{"compound": "orthorhombic InGaSb₂", "space_group": "Ima2", "method": "PBEsol", "formation energy per atom [eV/atom]": -0.1}